Within HSE06 hybrid DFT, Sc4RhPd2Ga(10-10) (space group R-3m, rhombohedral) (5.3 Å film) is found to have a work function Φ of 3.32 eV.

A (100) film of HfMo2Ga2 (about 10 Å thick (on the ordered crystal's own axes), with Al for the outermost Ga) was studied in r2SCAN meta-GGA, where its work function Φ equals 4.31 eV.

VW2CN2(11-20) (space group P-6m2, hexagonal) (5.7 Å film) was studied in r2SCAN meta-GGA, where its work function Φ equals 4.64 eV.

Within r2SCAN meta-GGA, a (100) slab of FeGe2 (about 9 Å thick, with Sn for the outermost Ge) (remark: doubtful) is found to have a work function Φ of 4.28 eV.

Within HSE06 hybrid DFT, Ca5Zn4Ga(110) (space group P4/mmm, tetragonal) (10.2 Å film) is found to have a work function Φ of 3.07 eV.

Within HSE06 hybrid DFT, L21 TaCo2Ga(110) (6.2 Å film) (remark: doubtful) is found to have a work function Φ of 4.65 eV.

Within r2SCAN meta-GGA, W3Mo4(110) (space group C2/m, monoclinic) (8.6 Å film) is found to have a work function Φ of 4.37 eV.

Within HSE06 hybrid DFT, MgHfBi(100) (space group P4/nmm, tetragonal) (8.7 Å film) is found to have a work function Φ of 3.93 eV.

Within DFT-LDA, a (100) slab of Hf4Se (about 8 Å thick, with Sn for the outermost Hf) is found to have a work function Φ of 4.65 eV.

The (110) surface of Y3Zn2Al3 (space group Cmcm) (8.1 Å film) was studied in HSE06 hybrid DFT, where its work function Φ equals 3.23 eV.

Within DFT (PBEsol), TaFeGe(11-20) (space group P63mc, hexagonal) (6.1 Å film) (remark: doubtful) is found to have a work function Φ of 4.67 eV.

Within HSE06 hybrid DFT, CaY2Ag6(10-10) (space group P6/mmm, hexagonal) (7.0 Å film) is found to have a work function Φ of 3.74 eV.

La2PtAl(11-20) (space group R3m, rhombohedral) (9.1 Å film) was studied in r2SCAN meta-GGA, where its work function Φ equals 3.25 eV.

Within r2SCAN meta-GGA, MoAlN2(11-20) (space group P3m1, trigonal) (4.5 Å film) is found to have a work function Φ of 3.35 eV.

Within BEEF-vdW, Hf4NbZn5(101) (space group P4/mmm, tetragonal) (6.5 Å film) is found to have a work function Φ of 4.22 eV.

Within DFT (PBEsol), InCrO3(100) (space group Pnma, orthorhombic) (5.4 Å film) (remark: not the ground state) is found to have a work function Φ of 4.68 eV.